Q: What does PBEsol give for the (010) facet of Hf₂CoNi₃Si₄ (hafnium cobalt nickel silicide) [No. 8] (5.6-Å-thick slab) (remark: doubtful: the cell's symmetry or starting geometry may have kept it from a lower structure)?
A: The avg. NN distance r_NN is 2.311 angstrom, the film thickness (nucleus to nucleus) is 4.167 angstrom and the shortest interatomic contact is 2.150 angstrom.

Q: What does PBEsol give for the (010) facet of Ni₂GeSi [No. 11] (8.4-Å-thick slab)?
A: The avg. NN distance r_NN is 2.264 angstrom, the film thickness (nucleus to nucleus) is 6.920 angstrom and the shortest interatomic contact is 2.224 angstrom.

Q: What does PBE give for the (112̄0) facet of Y₂SSe₂ [No. 187] (8.8-Å-thick slab)?
A: The avg. NN distance r_NN is 2.696 angstrom, the film thickness (nucleus to nucleus) is 7.166 angstrom and the shortest interatomic contact is 2.506 angstrom.

Task: estimate the PBEsol result for a slab model of the (112̄0) surface of potassium bismuth sulfide (around 10 angstroms thick, outermost potassium swapped out for silver).
Answer: avg. NN distance r_NN 2.682 angstrom, geometric thickness (center to center of the outermost atoms) 7.990 angstrom and substituent–host NN distance in the slab 2.515 angstrom

Q: What does PBE give for a sheet of Si2AsP?
A: The avg. NN distance r_NN is 2.317 angstrom, the geometric thickness (center to center of the outermost atoms) is 4.801 angstrom, the lattice constant a is 3.614 angstrom, the b lattice parameter is 20.96 angstrom, the mean P–neighbor distance (3 nearest neighbors) is 2.297 angstrom and the mean As–neighbor distance (3 nearest neighbors) is 2.401 angstrom.

Task: estimate the PBE result for the (112̄0) facet of FeTaN₂ (iron tantalum nitride) [No. 187] (8.8-Å-thick slab).
Answer: avg. NN distance r_NN 1.992 angstrom, film thickness (nucleus to nucleus) 7.444 angstrom and shortest interatomic contact 1.926 angstrom

Task: estimate the PBEsol result for the (111) facet of bcc niobium (6.6-Å-thick slab).
Answer: avg. NN distance r_NN 2.653 angstrom, film thickness (nucleus to nucleus) 4.982 angstrom and shortest interatomic contact 2.491 angstrom

Q: What does PBE give for the (110) facet of zinc-blende gallium bismuthide (11.4-Å-thick slab)?
A: The avg. NN distance r_NN is 2.779 angstrom, the film thickness (nucleus to nucleus) is 9.656 angstrom and the shortest interatomic contact is 2.760 angstrom.

Q: What does LDA give for the (010) facet of titanium monosilicide [No. 65] (6.1-Å-thick slab)?
A: The avg. NN distance r_NN is 2.601 angstrom, the film thickness (nucleus to nucleus) is 4.069 angstrom and the shortest interatomic contact is 2.600 angstrom.

Q: What does PBEsol give for the (010) surface of LaBa2TaO6 [C2/m] (6.1 Å film)?
A: The avg. NN distance r_NN is 2.134 angstrom, the film thickness (nucleus to nucleus) is 4.858 angstrom and the shortest interatomic contact is 1.861 angstrom.

Q: What does PBE+D3(BJ) give for a 2D sheet of hafnium diselenide [No. 194] (3L)?
A: The avg. NN distance r_NN is 2.688 angstrom, the geometric thickness (center to center of the outermost atoms) is 16.21 angstrom and the average interlayer distance d is 6.423 angstrom.

Q: What does PBE give for the (112̄0) facet of Cd₅S₃Se₂ [No. 160] (8.5-Å-thick slab)?
A: The avg. NN distance r_NN is 2.538 angstrom, the film thickness (nucleus to nucleus) is 7.077 angstrom and the shortest interatomic contact is 2.492 angstrom.

Task: estimate the PBEsol result for the (112̄0) facet of intermetallic CoNi [No. 187] (7.3-Å-thick slab).
Answer: avg. NN distance r_NN 2.370 angstrom, film thickness (nucleus to nucleus) 5.983 angstrom and shortest interatomic contact 2.354 angstrom

Task: estimate the PBE result for the (100) facet of SrCu₂O₃ (strontium copper oxide) [No. 59] (4.0-Å-thick slab).
Answer: avg. NN distance r_NN 1.950 angstrom, film thickness (nucleus to nucleus) 2.296 angstrom and shortest interatomic contact 1.839 angstrom

Q: What does PBE+D3(BJ) give for a 2D sheet of In₂TeSe [No. 8] (1 layer thick)?
A: The avg. NN distance r_NN is 2.726 angstrom, the geometric thickness (center to center of the outermost atoms) is 5.742 angstrom, the lattice constant a is 4.183 angstrom and the b lattice parameter is 21.60 angstrom.

Task: estimate the PBEsol result for the (001) facet of Ni₃Sn₂Sb₂ (nickel tin antimonide) [No. 12] (15.3-Å-thick slab).
Answer: avg. NN distance r_NN 2.555 angstrom, film thickness (nucleus to nucleus) 13.44 angstrom and shortest interatomic contact 2.438 angstrom

Task: estimate the PBEsol result for the (001) facet of iron diantimonide [No. 58] (4.7-Å-thick slab).
Answer: avg. NN distance r_NN 2.413 angstrom, film thickness (nucleus to nucleus) 3.007 angstrom and shortest interatomic contact 2.253 angstrom

Q: What does PBEsol give for the (112̄0) facet of PtCoO₂ delafossite (4.2-Å-thick slab)?
A: The avg. NN distance r_NN is 1.864 angstrom, the film thickness (nucleus to nucleus) is 2.779 angstrom and the shortest interatomic contact is 1.826 angstrom.

Task: estimate the PBEsol result for the (100) surface of Ga3P2As [I-4m2] (7.8 Å film).
Answer: avg. NN distance r_NN 2.352 angstrom, film thickness (nucleus to nucleus) 6.398 angstrom and shortest interatomic contact 2.322 angstrom

Q: What does r2SCAN give for the (001) facet of MoCrSi₂ (molybdenum chromium silicide) [No. 4] (9.4-Å-thick slab)?
A: The avg. NN distance r_NN is 2.392 angstrom, the film thickness (nucleus to nucleus) is 7.722 angstrom and the shortest interatomic contact is 2.354 angstrom.

Task: estimate the PBE result for the (100) surface of Ni2MnGa [I4/mmm] (5.7 Å film).
Answer: avg. NN distance r_NN 2.480 angstrom, film thickness (nucleus to nucleus) 3.995 angstrom and shortest interatomic contact 2.397 angstrom

Q: What does PBEsol give for the (11-20) surface of KMgAs [P63mc] (8.9 Å film)?
A: The avg. NN distance r_NN is 2.802 angstrom, the film thickness (nucleus to nucleus) is 9.184 angstrom and the shortest interatomic contact is 2.544 angstrom.

Task: estimate the PBE result for the (001) surface of Fe2TeO6 [P42/mnm] (17.9 Å film) (remark: not the ground state).
Answer: avg. NN distance r_NN 1.910 angstrom, film thickness (nucleus to nucleus) 16.42 angstrom and shortest interatomic contact 1.849 angstrom

Task: estimate the PBE result for the (112̄0) facet of PbSnSTe [No. 160] (8.8-Å-thick slab).
Answer: avg. NN distance r_NN 2.768 angstrom, film thickness (nucleus to nucleus) 6.894 angstrom and shortest interatomic contact 2.632 angstrom